[HSE06+D3(BJ)] tetragonal LaCu₂Sb₂S₂O₄ in I4/mmm: density of states N(E) averaged over approximately EF ± 0.4 eV = 0.223 states/eV per atom
[r2SCAN+SOC] orthorhombic Hf₃Ti₂In in Cmmm, (010) facet, 13.2 Å slab: electron work function = 3.99 eV
[MEAM (force field)] beta-Co, (110) facet, 8.6 Å slab: γ_surf = 2.09 J m⁻²; vs experiment: Co (Fm-3m): mean surface energy 1.95 J/m² (solid at melting point)
[HSE12s] Ni3Al2 in Fdd2: density of states N(E) averaged over approximately EF ± 0.4 eV = 0.358 states/eV per atom
[optB88-vdW] tetragonal Ti₅Al₁₁ in P4mm, neutral Al monovacancy (site 5 of 7), supercell of 32 atoms: density of states N(E) averaged over approximately EF ± 0.4 eV = 0.511 states/eV per atom
[HSE06] monoclinic LiBa₂AlS₄ in P2₁/m: volume = 24.9 Å³/atom
[PBEsol] orthorhombic AuAl in Cmcm, substitutional Cd on the Al site, substituted fraction x = 1/12: density of states N(E) averaged over approximately EF ± 0.4 eV = 0.264 states/eV per atom
[mBEEF] monoclinic LaY₂ScP₄ in P2/m, substitutional Si on the P site (next to 1 La, 2 Sc and 3 Y), substituted fraction x = 1/16: density of states N(E) averaged over approximately EF ± 0.4 eV = 0.187 states/eV per atom